Compound  Space group  System  Method  Remark  Result
InSe  Pnnm  -  r2SCAN  -  magnetic moment per atom 0.00 μ_B/atom
Ti3N  R-3c  dilute Ag solute  r2SCAN  -  E_sol(Ag) 2.45 eV; dissolution energy of silver at saturation 2.59 eV; lattice volume change per dissolved silver atom 1.0 Å³
monoclinic BaCuSiTe3  #7  -  r2SCAN+rVV10  -  bulk elastic modulus 27 GPa
Pd8Pb  I4/mmm  (301) surface  r2SCAN  on (301), next to Pd  H2S dissociation barrier relative to the adsorbed molecule at the r2SCAN level 0.10 eV; E_ads(dissociated H2S, adjacent fragments, r2SCAN) -1.82 eV; TS energy for H2S bond scission calculated with the r2SCAN meta-GGA -0.681 eV
cubic Al8SbAs7(110) surface  #216  -  r2SCAN+rVV10  -  semilocal electron affinity χ = E_vac − EC 4.07 eV; ionization potential (semilocal DFT) 5.40 eV
cubic tantalum nickel germanide (Ta6Ni16Ge7)  #225  -  r2SCAN  -  shear modulus of elasticity 103 GPa; tensile modulus 269 GPa
orthorhombic gadolinium aluminum oxide (Gd3AlO6)  #36  compare: mixture  RPBE  -  volume calculated with the RPBE functional 14.30 Å3/atom; RPBE enthalpy of formation ΔHf at 0 K -3.181 eV per atom; maximum atomic moment m_max at the RPBE level 6.81 μ_B
Mg2SiSe4  Pnma  -  r2SCAN  -  cell volume per atom 23.4 Å3/atom